an interstitial O2 molecule in amorphous InGaZnO4 (cooled at 270 K/ps), at a site beside a void where it rests at charge 0 as a triplet O2 molecule, with O bonded to no metal, and O bonded to no metal / HISS (remark: a learned potential made the glass; not checked against measurements, and a related check on crystals missed; one site in one model) / effective Hubbard correlation energy U of the defect 0.15 eV